Crystal  Space group  Theory  Remark  Result
Sr₄Ti₄O₁₁  Amm2  PBEsol  -  net magnetic moment μ 0.08 μB per atom
Rh2CoNiAl4  R-3m  HSE06  -  formation enthalpy -0.90 eV/atom
PbH₃BCl₅NSi  P2₁/m  HSE06+D3(BJ)  doubtful: it includes the strain energy of another functional's geometry  formation enthalpy -0.64 eV/atom
LuSnO  P4/nmm  PBEsol  -  bulk modulus 82 GPa
Mn₃Sn₂S₂  R3̄m  WC  -  computed E_gap 0.00 eV
Au₂ZnIn₃  Pn3̄m  PBEsol  -  density of electronic states g(E) within roughly 0.4 eV on either side of the Fermi level 0.345 states/eV per atom
Ga₅Sb₃As₂  C2  PBEsol  -  volume per atom 26.1 Å³/atom
Y₂Pt₁₀In₃Ga  Amm2  r2SCAN  -  volume per atom 17.1 Å³/atom